Relaxed structures from a DFT study of these cases, among others:
- the reaction HBr(g) → HBr(surface, split or whole) on initially bare rutile TiO2(110), after adsorbing 0.9 HBr per nm²
- the reaction HBr(g) → HBr(surface, split or whole) on initially bare rutile TiO2(110), after adsorbing 1.7 HBr per nm²
- the removal of one surface atom as H2O(g) on initially bare rutile TiO2(110), after adsorbing 1.7 HBr per nm²
- the reaction HBr(g) → HBr(surface, split or whole) on initially bare rutile TiO2(110), after adsorbing 2.6 HBr per nm²
- the removal of one surface atom as H2O(g) on initially bare rutile TiO2(110), after adsorbing 2.6 HBr per nm²
- the reaction HBr(g) → HBr(surface, split or whole) on initially bare rutile TiO2(110), after adsorbing 3.5 HBr per nm²
- the removal of one surface atom as H2O(g) on initially bare rutile TiO2(110), after adsorbing 3.5 HBr per nm²
- the reaction HBr(g) → HBr(surface, split or whole) on initially bare rutile TiO2(110), after adsorbing 5.2 HBr per nm²

They can include metastable forms and reference structures, such as a clean host or a free molecule. Learned potentials proposed many of the starting structures, and made any amorphous part.

The starting surface (H12O78Ti36), relaxed in r2SCAN+rVV10 with the first 54 atoms held:
126
Lattice="10.9719 0 0 3.3121 10.4601 0 0 0 30" pbc="T T F"
H 0.693 0.504 2
H 3.074 2.247 2
H 5.455 3.991 2
H 7.835 5.734 2
H 10.216 7.477 2
H 12.597 9.221 2
H 6.201 1.511 2.433
O 2.484 1.582 2.391
O 4.865 3.325 2.391
H 8.581 3.255 2.433
H 10.962 4.998 2.433
O 7.245 5.068 2.391
H 2.371 6.741 2.433
O 9.626 6.812 2.391
H 4.751 8.485 2.433
O 12.007 8.555 2.391
H 7.132 10.228 2.433
O 3.415 10.299 2.391
O 6.676 0.872 3.001
O 9.057 2.615 3.001
O 11.438 4.358 3.001
O 2.846 6.102 3.001
O 5.227 7.845 3.001
O 7.608 9.588 3.001
Ti 0 0 4.27
Ti 5.486 0 4.27
O 9.032 0.152 4.27
O 4.321 1.591 4.27
Ti 2.381 1.743 4.27
Ti 7.867 1.743 4.27
O 11.413 1.895 4.27
O 6.701 3.335 4.27
Ti 4.761 3.487 4.27
Ti 10.247 3.487 4.27
O 2.821 3.639 4.27
O 9.082 5.078 4.27
Ti 1.656 5.23 4.27
Ti 7.142 5.23 4.27
O 5.202 5.382 4.27
O 11.463 6.821 4.27
Ti 4.037 6.973 4.27
Ti 9.523 6.973 4.27
O 7.583 7.125 4.27
O 2.871 8.565 4.27
Ti 6.417 8.717 4.27
Ti 11.903 8.717 4.27
O 9.963 8.869 4.27
O 5.252 10.308 4.27
O 6.676 0.872 5.538
O 9.057 2.615 5.538
O 11.438 4.358 5.538
O 2.846 6.102 5.538
O 5.227 7.845 5.538
O 7.608 9.588 5.538
O 2.402 1.73 6.308
O 4.782 3.474 6.308
O 7.163 5.218 6.308
O 9.543 6.961 6.308
O 11.924 8.704 6.308
O 3.332 10.447 6.308
Ti 1.233 0.832 7.468
Ti 3.611 2.578 7.469
Ti 5.994 4.317 7.468
Ti 8.377 6.057 7.469
Ti 10.752 7.81 7.467
Ti 13.139 9.545 7.469
O 8.644 0.692 7.553
O 4.74 1.03 7.564
O 11.026 2.436 7.553
O 7.121 2.773 7.564
O 2.434 4.178 7.553
O 9.501 4.517 7.564
O 4.814 5.922 7.553
O 11.882 6.259 7.564
O 7.195 7.667 7.553
O 3.29 8.004 7.564
O 9.576 9.408 7.553
O 5.67 9.746 7.564
Ti 6.708 0.84 7.688
Ti 9.094 2.573 7.688
Ti 11.47 4.328 7.688
Ti 2.879 6.068 7.689
Ti 5.266 7.807 7.688
Ti 7.64 9.555 7.688
O 2.396 1.736 8.845
O 4.776 3.479 8.846
O 7.157 5.223 8.845
O 9.537 6.966 8.846
O 11.919 8.709 8.845
O 3.326 10.453 8.846
O 6.697 0.854 9.53
O 9.079 2.597 9.529
O 11.459 4.34 9.53
O 2.868 6.084 9.53
O 5.249 7.826 9.53
O 7.628 9.571 9.529
Ti 2.398 1.73 10.641
Ti 4.777 3.476 10.641
Ti 7.16 5.218 10.641
Ti 9.539 6.963 10.641
Ti 11.921 8.704 10.641
Ti 3.327 10.449 10.641
O 9.08 0.098 10.967
O 4.308 1.619 10.96
Ti 7.881 1.73 11.017
O 11.461 1.841 10.967
O 6.69 3.362 10.958
Ti 10.263 3.473 11.017
O 2.869 3.585 10.967
O 9.07 5.104 10.959
Ti 1.672 5.215 11.018
O 5.25 5.327 10.968
O 11.451 6.848 10.958
Ti 4.053 6.959 11.017
O 7.631 7.071 10.967
O 2.86 8.592 10.957
Ti 6.433 8.702 11.017
O 10.011 8.815 10.965
O 5.241 10.335 10.957
Ti 8.813 10.447 11.017
O 6.692 0.86 12.079
O 9.073 2.603 12.078
O 11.454 4.346 12.079
O 2.862 6.089 12.079
O 5.243 7.833 12.078
O 7.623 9.576 12.078

The surface at one coverage (BrH13O78Ti36), relaxed in r2SCAN+rVV10 with the first 54 atoms held:
128
Lattice="10.9719 0 0 3.3121 10.4601 0 0 0 30" pbc="T T F"
H 0.693 0.504 2
H 3.074 2.247 2
H 5.455 3.991 2
H 7.835 5.734 2
H 10.216 7.477 2
H 12.597 9.221 2
H 6.201 1.511 2.433
O 2.484 1.582 2.391
O 4.865 3.325 2.391
H 8.581 3.255 2.433
H 10.962 4.998 2.433
O 7.245 5.068 2.391
H 2.371 6.741 2.433
O 9.626 6.812 2.391
H 4.751 8.485 2.433
O 12.007 8.555 2.391
H 7.132 10.228 2.433
O 3.415 10.299 2.391
O 6.676 0.872 3.001
O 9.057 2.615 3.001
O 11.438 4.358 3.001
O 2.846 6.102 3.001
O 5.227 7.845 3.001
O 7.608 9.588 3.001
Ti 0 0 4.27
Ti 5.486 0 4.27
O 9.032 0.152 4.27
O 4.321 1.591 4.27
Ti 2.381 1.743 4.27
Ti 7.867 1.743 4.27
O 11.413 1.895 4.27
O 6.701 3.335 4.27
Ti 4.761 3.487 4.27
Ti 10.247 3.487 4.27
O 2.821 3.639 4.27
O 9.082 5.078 4.27
Ti 1.656 5.23 4.27
Ti 7.142 5.23 4.27
O 5.202 5.382 4.27
O 11.463 6.821 4.27
Ti 4.037 6.973 4.27
Ti 9.523 6.973 4.27
O 7.583 7.125 4.27
O 2.871 8.565 4.27
Ti 6.417 8.717 4.27
Ti 11.903 8.717 4.27
O 9.963 8.869 4.27
O 5.252 10.308 4.27
O 6.676 0.872 5.538
O 9.057 2.615 5.538
O 11.438 4.358 5.538
O 2.846 6.102 5.538
O 5.227 7.845 5.538
O 7.608 9.588 5.538
O 2.416 1.744 6.301
O 4.782 3.474 6.318
O 7.146 5.207 6.301
O 9.54 6.965 6.294
O 11.919 8.711 6.305
O 3.33 10.452 6.294
Ti 1.255 0.872 7.416
Ti 8.329 6.05 7.417
O 8.645 0.697 7.549
O 11.027 2.447 7.538
O 9.505 4.514 7.546
O 11.874 6.261 7.542
O 7.184 7.668 7.538
Ti 10.735 7.814 7.464
O 3.292 8.011 7.541
O 9.572 9.41 7.548
Ti 13.132 9.571 7.465
O 5.673 9.742 7.546
O 4.743 1.016 7.574
Ti 3.655 2.632 7.568
O 7.133 2.766 7.574
O 2.419 4.188 7.556
Ti 5.923 4.299 7.568
Ti 11.461 4.33 7.608
O 4.811 5.939 7.556
Ti 5.257 7.827 7.608
Ti 6.702 0.849 7.677
Ti 9.074 2.594 7.675
Ti 2.864 6.089 7.69
Ti 7.635 9.571 7.675
O 2.379 1.72 8.83
O 7.178 5.234 8.83
O 9.535 6.968 8.835
O 11.921 8.707 8.84
O 3.326 10.456 8.835
O 4.777 3.479 8.857
O 6.708 0.839 9.531
O 9.096 2.6 9.533
O 11.447 4.363 9.515
O 2.835 6.129 9.519
O 5.23 7.846 9.515
O 7.621 9.555 9.532
Ti 0.017 0.002 10.621
Ti 2.402 1.738 10.619
Ti 7.152 5.216 10.619
Ti 9.527 6.966 10.621
Ti 11.93 8.692 10.633
O 4.294 1.599 10.905
O 6.714 3.371 10.906
O 2.828 3.597 10.873
Ti 12.546 5.16 10.889
O 5.252 5.372 10.873
Ti 4.139 7.038 10.889
O 9.078 0.094 10.965
Ti 7.878 1.716 11
O 11.45 1.844 10.951
Ti 4.777 3.478 11.019
Ti 10.221 3.454 11.003
O 9.074 5.108 10.952
O 11.462 6.842 10.952
O 7.633 7.083 10.952
O 2.863 8.581 10.952
Ti 6.468 8.74 11.003
O 10.017 8.815 10.966
O 5.238 10.333 10.951
Ti 8.832 10.45 11
O 11.465 4.343 12.048
O 5.244 7.822 12.048
O 6.682 0.875 12.072
O 9.061 2.6 12.079
O 2.884 6.062 12.108
O 7.632 9.588 12.079
H 3.271 5.534 12.828
Br 4.701 3.582 13.454

The surface at one coverage (Br2H14O78Ti36), relaxed in r2SCAN+rVV10 with the first 54 atoms held:
130
Lattice="10.9719 0 0 3.3121 10.4601 0 0 0 30" pbc="T T F"
H 0.693 0.504 2
H 3.074 2.247 2
H 5.455 3.991 2
H 7.835 5.734 2
H 10.216 7.477 2
H 12.597 9.221 2
H 6.201 1.511 2.433
O 2.484 1.582 2.391
O 4.865 3.325 2.391
H 8.581 3.255 2.433
H 10.962 4.998 2.433
O 7.245 5.068 2.391
H 2.371 6.741 2.433
O 9.626 6.812 2.391
H 4.751 8.485 2.433
O 12.007 8.555 2.391
H 7.132 10.228 2.433
O 3.415 10.299 2.391
O 6.676 0.872 3.001
O 9.057 2.615 3.001
O 11.438 4.358 3.001
O 2.846 6.102 3.001
O 5.227 7.845 3.001
O 7.608 9.588 3.001
Ti 0 0 4.27
Ti 5.486 0 4.27
O 9.032 0.152 4.27
O 4.321 1.591 4.27
Ti 2.381 1.743 4.27
Ti 7.867 1.743 4.27
O 11.413 1.895 4.27
O 6.701 3.335 4.27
Ti 4.761 3.487 4.27
Ti 10.247 3.487 4.27
O 2.821 3.639 4.27
O 9.082 5.078 4.27
Ti 1.656 5.23 4.27
Ti 7.142 5.23 4.27
O 5.202 5.382 4.27
O 11.463 6.821 4.27
Ti 4.037 6.973 4.27
Ti 9.523 6.973 4.27
O 7.583 7.125 4.27
O 2.871 8.565 4.27
Ti 6.417 8.717 4.27
Ti 11.903 8.717 4.27
O 9.963 8.869 4.27
O 5.252 10.308 4.27
O 6.676 0.872 5.538
O 9.057 2.615 5.538
O 11.438 4.358 5.538
O 2.846 6.102 5.538
O 5.227 7.845 5.538
O 7.608 9.588 5.538
O 2.404 1.73 6.313
O 4.769 3.46 6.29
O 7.182 5.226 6.289
O 9.546 6.96 6.313
O 11.911 8.69 6.29
O 3.352 10.457 6.289
Ti 5.973 4.349 7.371
Ti 13.114 9.579 7.371
O 8.637 0.702 7.518
O 11.009 2.438 7.54
O 7.128 2.763 7.54
O 2.436 4.195 7.54
O 4.807 5.932 7.518
O 7.179 7.668 7.539
O 3.298 7.993 7.54
O 9.578 9.425 7.54
Ti 1.26 0.893 7.561
Ti 6.694 0.86 7.599
O 4.756 1.023 7.564
Ti 3.548 2.568 7.56
Ti 9.072 2.602 7.599
O 9.503 4.499 7.563
Ti 2.864 6.09 7.599
Ti 8.402 6.124 7.561
O 11.898 6.253 7.564
Ti 5.242 7.833 7.599
Ti 10.69 7.797 7.56
O 5.673 9.729 7.563
Ti 11.458 4.34 7.672
Ti 7.629 9.57 7.672
O 2.396 1.737 8.849
O 4.794 3.502 8.817
O 7.132 5.214 8.817
O 9.538 6.967 8.849
O 11.936 8.732 8.817
O 14.274 10.444 8.817
O 6.713 0.857 9.521
O 9.071 2.584 9.521
O 11.475 4.319 9.52
O 2.883 6.088 9.521
O 5.241 7.814 9.521
O 7.645 9.55 9.52
Ti 4.784 3.472 10.597
Ti 7.162 5.216 10.597
Ti 11.925 8.704 10.597
Ti 3.333 10.445 10.597
Ti 5.589 0.035 10.865
O 4.35 1.612 10.855
O 11.437 1.849 10.898
O 6.695 3.356 10.931
Ti 10.195 3.408 10.865
O 2.87 3.61 10.899
O 9.066 5.065 10.856
Ti 1.76 5.265 10.865
O 11.492 6.842 10.856
O 7.608 7.079 10.899
O 2.865 8.586 10.931
Ti 6.366 8.638 10.865
O 10.012 8.839 10.9
O 5.236 10.295 10.855
O 9.076 0.104 10.952
Ti 2.406 1.723 10.995
Ti 7.889 1.726 10.999
O 5.246 5.335 10.952
Ti 4.059 6.956 10.999
Ti 9.55 6.952 10.999
O 6.671 0.853 12.047
O 9.089 2.623 12.047
O 2.841 6.082 12.047
O 5.259 7.854 12.047
O 11.44 4.368 12.091
O 7.61 9.598 12.092
H 11.085 4.852 12.856
H 7.252 10.088 12.852
Br 2.481 1.62 13.437
Br 9.623 6.849 13.439

The surface at one coverage (Br3H15O78Ti36), relaxed in r2SCAN+rVV10 with the first 54 atoms held:
132
Lattice="10.9719 0 0 3.3121 10.4601 0 0 0 30" pbc="T T F"
H 0.693 0.504 2
H 3.074 2.247 2
H 5.455 3.991 2
H 7.835 5.734 2
H 10.216 7.477 2
H 12.597 9.221 2
H 6.201 1.511 2.433
O 2.484 1.582 2.391
O 4.865 3.325 2.391
H 8.581 3.255 2.433
H 10.962 4.998 2.433
O 7.245 5.068 2.391
H 2.371 6.741 2.433
O 9.626 6.812 2.391
H 4.751 8.485 2.433
O 12.007 8.555 2.391
H 7.132 10.228 2.433
O 3.415 10.299 2.391
O 6.676 0.872 3.001
O 9.057 2.615 3.001
O 11.438 4.358 3.001
O 2.846 6.102 3.001
O 5.227 7.845 3.001
O 7.608 9.588 3.001
Ti 0 0 4.27
Ti 5.486 0 4.27
O 9.032 0.152 4.27
O 4.321 1.591 4.27
Ti 2.381 1.743 4.27
Ti 7.867 1.743 4.27
O 11.413 1.895 4.27
O 6.701 3.335 4.27
Ti 4.761 3.487 4.27
Ti 10.247 3.487 4.27
O 2.821 3.639 4.27
O 9.082 5.078 4.27
Ti 1.656 5.23 4.27
Ti 7.142 5.23 4.27
O 5.202 5.382 4.27
O 11.463 6.821 4.27
Ti 4.037 6.973 4.27
Ti 9.523 6.973 4.27
O 7.583 7.125 4.27
O 2.871 8.565 4.27
Ti 6.417 8.717 4.27
Ti 11.903 8.717 4.27
O 9.963 8.869 4.27
O 5.252 10.308 4.27
O 6.676 0.872 5.538
O 9.057 2.615 5.538
O 11.438 4.358 5.538
O 2.846 6.102 5.538
O 5.227 7.845 5.538
O 7.608 9.588 5.538
O 0.038 0 6.276
O 2.416 1.742 6.311
O 4.764 3.46 6.306
O 7.163 5.215 6.29
O 9.545 6.963 6.295
O 11.911 8.695 6.282
Ti 5.921 4.309 7.448
Ti 13.106 9.587 7.364
O 8.634 0.705 7.516
Ti 1.297 0.909 7.495
O 11.014 2.452 7.53
O 7.133 2.759 7.547
O 2.424 4.202 7.543
O 9.516 4.502 7.548
O 4.798 5.942 7.529
Ti 8.365 6.102 7.492
O 11.891 6.249 7.54
O 7.175 7.671 7.527
O 3.297 7.994 7.526
O 9.573 9.426 7.532
Ti 6.692 0.856 7.59
O 4.756 1.012 7.572
Ti 9.066 2.606 7.622
Ti 11.46 4.324 7.566
Ti 2.86 6.104 7.58
Ti 5.244 7.835 7.563
Ti 10.674 7.781 7.579
O 5.678 9.728 7.551
Ti 3.604 2.612 7.7
Ti 7.632 9.577 7.651
O 7.162 5.227 8.794
O 9.54 6.967 8.837
O 11.933 8.726 8.81
O 14.265 10.444 8.796
O 2.383 1.727 8.86
O 4.791 3.497 8.856
O 6.709 0.85 9.522
O 9.079 2.585 9.52
O 11.482 4.333 9.512
O 2.845 6.113 9.518
O 5.234 7.835 9.509
O 7.643 9.543 9.521
Ti 7.161 5.218 10.564
Ti 11.926 8.688 10.592
Ti 3.326 10.456 10.562
Ti 1.67 5.207 10.686
O 6.734 3.367 10.848
O 9.077 5.071 10.844
O 5.255 5.397 10.811
O 11.512 6.831 10.846
Ti 6.391 8.687 10.836
O 5.23 10.277 10.8
Ti 5.59 0.043 10.865
O 9.071 0.098 10.943
O 4.326 1.607 10.877
O 11.412 1.851 10.855
Ti 10.18 3.403 10.902
Ti 4.807 3.49 10.942
O 2.828 3.61 10.877
Ti 4.119 7.021 10.923
O 7.616 7.096 10.883
O 2.866 8.569 10.918
O 10.016 8.844 10.897
Ti 2.394 1.727 10.963
Ti 7.888 1.71 10.983
Ti 9.526 6.956 10.969
O 6.668 0.867 12.043
O 5.264 7.844 12.02
O 9.074 2.619 12.056
O 11.45 4.381 12.079
O 2.878 6.043 12.1
O 7.599 9.609 12.097
H 11.077 4.936 12.788
H 3.28 5.453 12.767
H 7.215 10.115 12.837
Br 2.251 1.454 13.393
Br 4.902 3.744 13.382
Br 9.642 6.844 13.414

The surface at one coverage (Br4H16O78Ti36), relaxed in r2SCAN+rVV10 with the first 54 atoms held:
134
Lattice="10.9719 0 0 3.3121 10.4601 0 0 0 30" pbc="T T F"
H 0.693 0.504 2
H 3.074 2.247 2
H 5.455 3.991 2
H 7.835 5.734 2
H 10.216 7.477 2
H 12.597 9.221 2
H 6.201 1.511 2.433
O 2.484 1.582 2.391
O 4.865 3.325 2.391
H 8.581 3.255 2.433
H 10.962 4.998 2.433
O 7.245 5.068 2.391
H 2.371 6.741 2.433
O 9.626 6.812 2.391
H 4.751 8.485 2.433
O 12.007 8.555 2.391
H 7.132 10.228 2.433
O 3.415 10.299 2.391
O 6.676 0.872 3.001
O 9.057 2.615 3.001
O 11.438 4.358 3.001
O 2.846 6.102 3.001
O 5.227 7.845 3.001
O 7.608 9.588 3.001
Ti 0 0 4.27
Ti 5.486 0 4.27
O 9.032 0.152 4.27
O 4.321 1.591 4.27
Ti 2.381 1.743 4.27
Ti 7.867 1.743 4.27
O 11.413 1.895 4.27
O 6.701 3.335 4.27
Ti 4.761 3.487 4.27
Ti 10.247 3.487 4.27
O 2.821 3.639 4.27
O 9.082 5.078 4.27
Ti 1.656 5.23 4.27
Ti 7.142 5.23 4.27
O 5.202 5.382 4.27
O 11.463 6.821 4.27
Ti 4.037 6.973 4.27
Ti 9.523 6.973 4.27
O 7.583 7.125 4.27
O 2.871 8.565 4.27
Ti 6.417 8.717 4.27
Ti 11.903 8.717 4.27
O 9.963 8.869 4.27
O 5.252 10.308 4.27
O 6.676 0.872 5.538
O 9.057 2.615 5.538
O 11.438 4.358 5.538
O 2.846 6.102 5.538
O 5.227 7.845 5.538
O 7.608 9.588 5.538
O 0.037 0.001 6.295
O 2.385 1.722 6.296
O 4.783 3.476 6.277
O 7.179 5.231 6.295
O 9.527 6.952 6.296
O 11.925 8.706 6.277
Ti 3.549 2.564 7.44
Ti 6.017 4.393 7.442
Ti 10.691 7.795 7.439
Ti 13.16 9.623 7.443
O 8.631 0.717 7.526
O 4.752 1.008 7.54
O 11.006 2.454 7.537
O 7.131 2.757 7.534
O 2.422 4.198 7.521
O 9.519 4.502 7.55
O 4.801 5.947 7.526
O 11.894 6.238 7.539
O 7.176 7.684 7.537
O 3.301 7.987 7.534
O 9.564 9.428 7.521
O 5.689 9.732 7.55
Ti 6.692 0.862 7.577
Ti 9.065 2.614 7.565
Ti 11.461 4.339 7.562
Ti 2.863 6.09 7.577
Ti 5.233 7.846 7.564
Ti 7.632 9.568 7.562
Ti 1.21 0.863 7.703
Ti 8.353 6.094 7.702
O 2.411 1.744 8.848
O 4.776 3.482 8.772
O 7.142 5.218 8.847
O 9.553 6.974 8.848
O 11.919 8.713 8.772
O 3.313 10.448 8.847
O 6.696 0.858 9.506
O 9.068 2.631 9.519
O 11.466 4.314 9.519
O 2.866 6.088 9.506
O 5.237 7.861 9.519
O 7.636 9.544 9.519
Ti 4.78 3.477 10.529
Ti 11.922 8.707 10.53
Ti 10.266 3.476 10.694
Ti 6.436 8.707 10.693
O 9.022 0.119 10.794
O 4.367 1.601 10.787
O 6.696 3.321 10.833
O 2.864 3.631 10.84
O 5.191 5.35 10.794
O 11.51 6.831 10.786
O 2.866 8.551 10.834
O 10.005 8.861 10.839
Ti 5.56 0.033 10.885
Ti 7.829 1.687 10.885
Ti 2.414 1.751 10.931
O 11.452 1.889 10.875
O 9.079 5.061 10.869
Ti 7.148 5.204 10.934
Ti 1.73 5.264 10.884
Ti 3.998 6.918 10.886
Ti 9.555 6.98 10.93
O 7.622 7.119 10.874
O 5.248 10.291 10.87
Ti 3.318 10.434 10.937
O 6.693 0.862 12.024
O 2.863 6.092 12.024
O 9.109 2.577 12.089
O 11.419 4.376 12.088
O 5.28 7.806 12.089
O 7.59 9.605 12.088
H 9.525 2.031 12.783
H 11 4.929 12.776
H 5.698 7.259 12.782
H 7.17 10.157 12.778
Br 2.709 1.767 13.37
Br 6.857 5.177 13.371
Br 9.851 6.996 13.37
Br 14 10.408 13.373

The surface at one coverage (Br4H16O78Ti36), relaxed in r2SCAN+rVV10 with the first 54 atoms held:
134
Lattice="10.9719 0 0 3.3121 10.4601 0 0 0 30" pbc="T T F"
H 0.693 0.504 2
H 3.074 2.247 2
H 5.455 3.991 2
H 7.835 5.734 2
H 10.216 7.477 2
H 12.597 9.221 2
H 6.201 1.511 2.433
O 2.484 1.582 2.391
O 4.865 3.325 2.391
H 8.581 3.255 2.433
H 10.962 4.998 2.433
O 7.245 5.068 2.391
H 2.371 6.741 2.433
O 9.626 6.812 2.391
H 4.751 8.485 2.433
O 12.007 8.555 2.391
H 7.132 10.228 2.433
O 3.415 10.299 2.391
O 6.676 0.872 3.001
O 9.057 2.615 3.001
O 11.438 4.358 3.001
O 2.846 6.102 3.001
O 5.227 7.845 3.001
O 7.608 9.588 3.001
Ti 0 0 4.27
Ti 5.486 0 4.27
O 9.032 0.152 4.27
O 4.321 1.591 4.27
Ti 2.381 1.743 4.27
Ti 7.867 1.743 4.27
O 11.413 1.895 4.27
O 6.701 3.335 4.27
Ti 4.761 3.487 4.27
Ti 10.247 3.487 4.27
O 2.821 3.639 4.27
O 9.082 5.078 4.27
Ti 1.656 5.23 4.27
Ti 7.142 5.23 4.27
O 5.202 5.382 4.27
O 11.463 6.821 4.27
Ti 4.037 6.973 4.27
Ti 9.523 6.973 4.27
O 7.583 7.125 4.27
O 2.871 8.565 4.27
Ti 6.417 8.717 4.27
Ti 11.903 8.717 4.27
O 9.963 8.869 4.27
O 5.252 10.308 4.27
O 6.676 0.872 5.538
O 9.057 2.615 5.538
O 11.438 4.358 5.538
O 2.846 6.102 5.538
O 5.227 7.845 5.538
O 7.608 9.588 5.538
O 2.401 1.729 6.288
O 4.788 3.466 6.281
O 7.171 5.211 6.286
O 9.566 6.966 6.288
O 11.927 8.704 6.315
O 3.319 10.438 6.29
Ti 1.2 0.838 7.437
Ti 8.371 6.101 7.431
O 8.638 0.716 7.545
O 4.752 1.01 7.543
O 11.011 2.449 7.522
Ti 3.65 2.621 7.538
O 2.418 4.193 7.512
Ti 5.915 4.322 7.538
O 4.801 5.932 7.508
O 7.19 7.677 7.512
O 9.571 9.426 7.528
O 5.686 9.733 7.543
Ti 6.702 0.837 7.585
Ti 9.055 2.612 7.593
O 7.146 2.76 7.557
Ti 11.474 4.32 7.551
O 9.514 4.496 7.553
Ti 2.855 6.097 7.57
O 11.894 6.238 7.558
Ti 5.256 7.819 7.633
Ti 10.738 7.83 7.568
O 3.297 7.984 7.551
Ti 7.618 9.575 7.596
Ti 13.114 9.56 7.552
O 0.033 0.002 8.835
O 2.39 1.753 8.798
O 4.772 3.483 8.807
O 7.149 5.231 8.791
O 9.528 6.961 8.83
O 11.914 8.723 8.847
O 6.685 0.844 9.508
O 11.488 4.308 9.512
O 2.898 6.072 9.502
O 5.263 7.792 9.5
O 7.633 9.55 9.501
O 9.101 2.591 9.578
Ti 2.41 1.734 10.58
Ti 7.175 5.183 10.569
Ti 10.335 3.466 10.683
O 6.715 3.325 10.838
O 9.084 5.033 10.772
O 11.489 6.814 10.801
Ti 4.06 6.915 10.843
Ti 9.554 6.926 10.782
O 2.896 8.561 10.797
Ti 11.912 8.709 10.766
O 9.986 8.81 10.843
O 5.307 10.329 10.799
Ti 3.367 10.412 10.769
O 9.086 0.143 10.853
O 4.303 1.585 10.886
Ti 7.765 1.611 10.853
O 11.473 1.895 10.884
O 2.844 3.603 10.902
Ti 1.781 5.269 10.91
O 5.266 5.362 10.896
O 7.584 7.047 10.87
Ti 6.527 8.712 10.858
Ti 8.784 10.413 10.968
Ti 4.793 3.458 11.091
O 6.679 0.813 12.028
O 2.883 6.132 12.016
O 7.603 9.538 12.035
O 11.46 4.416 12.08
O 5.222 7.878 12.098
H 10.981 4.949 12.749
Br 9.041 2.697 12.826
H 4.802 8.481 12.757
O 11.916 8.726 12.816
H 11.307 8.163 13.34
H 12.653 9.117 13.334
Br 9.572 6.731 13.372
Br 3.587 10.281 13.39
Br 4.839 3.467 13.459

The surface at one coverage (Br6H18O78Ti36, net moment 0.5 μB), relaxed in r2SCAN+rVV10 with the first 54 atoms held:
138
Lattice="10.9719 0 0 3.3121 10.4601 0 0 0 30" pbc="T T F"
H 0.693 0.504 2
H 3.074 2.247 2
H 5.455 3.991 2
H 7.835 5.734 2
H 10.216 7.477 2
H 12.597 9.221 2
H 6.201 1.511 2.433
O 2.484 1.582 2.391
O 4.865 3.325 2.391
H 8.581 3.255 2.433
H 10.962 4.998 2.433
O 7.245 5.068 2.391
H 2.371 6.741 2.433
O 9.626 6.812 2.391
H 4.751 8.485 2.433
O 12.007 8.555 2.391
H 7.132 10.228 2.433
O 3.415 10.299 2.391
O 6.676 0.872 3.001
O 9.057 2.615 3.001
O 11.438 4.358 3.001
O 2.846 6.102 3.001
O 5.227 7.845 3.001
O 7.608 9.588 3.001
Ti 0 0 4.27
Ti 5.486 0 4.27
O 9.032 0.152 4.27
O 4.321 1.591 4.27
Ti 2.381 1.743 4.27
Ti 7.867 1.743 4.27
O 11.413 1.895 4.27
O 6.701 3.335 4.27
Ti 4.761 3.487 4.27
Ti 10.247 3.487 4.27
O 2.821 3.639 4.27
O 9.082 5.078 4.27
Ti 1.656 5.23 4.27
Ti 7.142 5.23 4.27
O 5.202 5.382 4.27
O 11.463 6.821 4.27
Ti 4.037 6.973 4.27
Ti 9.523 6.973 4.27
O 7.583 7.125 4.27
O 2.871 8.565 4.27
Ti 6.417 8.717 4.27
Ti 11.903 8.717 4.27
O 9.963 8.869 4.27
O 5.252 10.308 4.27
O 6.676 0.872 5.538
O 9.057 2.615 5.538
O 11.438 4.358 5.538
O 2.846 6.102 5.538
O 5.227 7.845 5.538
O 7.608 9.588 5.538
O 2.415 1.733 6.303
O 4.793 3.476 6.319
O 7.166 5.213 6.332
O 9.538 6.951 6.32
O 11.918 8.692 6.304
O 3.337 10.442 6.295
O 8.635 0.705 7.523
Ti 1.234 0.875 7.466
Ti 6.694 0.857 7.507
O 11.015 2.448 7.523
Ti 3.643 2.639 7.524
Ti 9.074 2.601 7.508
O 2.422 4.192 7.532
Ti 11.455 4.343 7.507
O 4.802 5.938 7.538
Ti 2.864 6.086 7.506
O 7.183 7.681 7.538
Ti 5.246 7.829 7.503
Ti 10.685 7.796 7.524
O 9.566 9.424 7.532
Ti 7.626 9.574 7.505
Ti 13.094 9.56 7.466
O 4.751 1.01 7.564
O 7.134 2.752 7.569
Ti 5.999 4.365 7.586
O 9.517 4.497 7.569
Ti 8.328 6.07 7.587
O 11.897 6.243 7.564
O 3.303 7.988 7.558
O 5.682 9.73 7.558
O 0.006 0.005 8.816
O 2.373 1.737 8.837
O 11.924 8.732 8.837
O 4.76 3.476 8.867
O 7.153 5.229 8.877
O 9.546 6.981 8.867
O 6.712 0.836 9.533
O 9.087 2.585 9.535
O 11.471 4.322 9.532
O 2.894 6.055 9.532
O 5.274 7.792 9.535
O 7.649 9.537 9.532
Ti 3.335 10.44 10.633
Ti 2.401 1.712 10.679
Ti 11.937 8.696 10.679
O 4.317 1.534 10.79
Ti 7.897 1.71 10.761
O 6.715 3.298 10.82
Ti 4.784 3.454 10.82
Ti 10.278 3.454 10.761
O 9.124 5.062 10.82
Ti 1.688 5.19 10.756
O 11.529 6.816 10.79
Ti 4.068 6.935 10.751
Ti 9.56 6.952 10.819
O 2.917 8.548 10.79
Ti 6.454 8.681 10.75
O 5.266 10.268 10.791
Ti 8.834 10.425 10.756
O 9.062 0.149 10.856
O 11.417 1.874 10.856
O 2.813 3.606 10.865
Ti 7.17 5.205 10.903
O 5.208 5.353 10.886
O 7.62 7.119 10.886
O 10.009 8.875 10.865
O 6.664 0.892 12.103
O 9.051 2.635 12.108
O 11.433 4.385 12.103
O 2.846 6.12 12.102
O 5.233 7.849 12.101
O 7.602 9.603 12.102
H 6.208 1.489 12.736
H 8.613 3.234 12.747
H 11.002 5 12.735
H 2.425 6.709 12.757
H 4.822 8.41 12.781
H 7.167 10.181 12.757
Br 4.721 3.18 13.364
Br 7.258 5.084 13.358
Br 9.839 6.929 13.365
Br 2.269 1.425 13.454
Br 12.252 8.735 13.454
Br 3.421 10.322 13.468
